First-principles data

A surface Zn atom (bonded to 3 O, and to Cl of the adsorbate; 1.4 Å below the adsorbate-free surface's top heavy atom; one of 2 alike) beside reacted HCl (split into Cl (on Zn) and H (on O)) on hydroxyl-terminated wurtzite ZnO(0001) with bridging OH at a surface density of 5.6 nm⁻² (adsorbate coverage of 0.92 per nm²) was studied in r²SCAN ΔSCF on r²SCAN+rVV10 geometries (remark: its lab check passed, but had no case like this; the slab has an unscreened polarization field; the slab's own field lowers the top's lines by roughly 0.2 eV against the substrate's; other products may be lower), where its core-level Zn 2p3/2 binding-energy shift (relative to the substrate's own line) equals 0.51 eV and its initial-state part of the Zn 2p3/2 shift (relative to the substrate's own line) equals 0.45 eV.